Q: What does r²SCAN give for CoNiAgAl₃ [I4/mmm]?
A: The transverse speed of sound in a polycrystal is 2.989 km/s and the elastic Debye temperature is 423.3 K.